Sc2AlN3, slab model of the (100) surface, about 11 Å thick ({211} on the underlying cubic axes), with Ga for the outermost Sc | r²SCAN | DOS within ~0.2 eV of EF: 0.376 states/eV per atom
AuCu4 [Immm], (010)-oriented surface, 3.5 Å film | LDA (remark: doubtful) | DOS within ~0.2 eV of EF: 0.290 states/eV per atom
MgSc5Ni4 [P4/mmm], (110) surface, 8.9 Å film | PBEsol | DOS within ~0.2 eV of EF: 0.771 states/eV per atom
CeTiGe [P4/nmm], (100) surface, 10.0 Å film | PBEsol | DOS within ~0.2 eV of EF: 2.483 states/eV per atom | spin polarization around the Fermi energy: 46.59 % | largest single-site spin moment (m_max): 0.890 Bohr magnetons
CaY3Zr2N6 [C2/m], (100)-oriented surface, 14.2 Å film | PBEsol | DOS within ~0.2 eV of EF: 0.114 states/eV per atom
Nb2CN [P-6m2] | v2-sregTM | DOS within ~0.2 eV of EF: 0.429 states/eV per atom
VMo4Si3, slab model of the (101) surface, about 11 Å thick (on the ordered crystal's own axes) | r²SCAN | DOS within ~0.2 eV of EF: 0.763 states/eV per atom
CaIr2Zn4 [I4/mmm], (101)-oriented surface, 4.1 Å film | HSEsol | DOS within ~0.2 eV of EF: 0.325 states/eV per atom
FeSb2 [Pnnm], (010)-oriented surface, 9.6 Å film | r2SCAN+rVV10 | DOS within ~0.2 eV of EF: 0.557 states/eV per atom | spin polarization around the Fermi energy: -11.49 % | largest single-site spin moment (m_max): 2.357 Bohr magnetons
Ti3Ru [Cmcm], (010)-oriented surface, 4.4 Å film | HSE06 | DOS within ~0.2 eV of EF: 0.849 states/eV per atom
Y2Pd2Au [P4/mbm], (100)-oriented surface, 7.4 Å film | PBEsol (remark: doubtful) | DOS within ~0.2 eV of EF: 0.520 states/eV per atom
CoNiCu2 [R-3m], (11-20)-oriented surface, 3.7 Å film | r²SCAN | DOS within ~0.2 eV of EF: 0.632 states/eV per atom | spin polarization around the Fermi energy: -53.34 % | largest single-site spin moment (m_max): 2.028 Bohr magnetons
USi2 [I41/amd], (100) surface, 3.8 Å film | optB86b-vdW | DOS within ~0.2 eV of EF: 2.986 states/eV per atom
Ru4FeGa5 [P4/mmm], (101) surface, 11.7 Å film | N12 | DOS within ~0.2 eV of EF: 0.854 states/eV per atom | spin polarization around the Fermi energy: -7.70 % | largest single-site spin moment (m_max): 1.904 Bohr magnetons
SrAuZn3 [I4mm] | r²SCAN | DOS within ~0.2 eV of EF: 0.489 states/eV per atom
BaTiPt [P4/nmm], (100)-oriented surface, 11.3 Å film | PBEsol | DOS within ~0.2 eV of EF: 1.433 states/eV per atom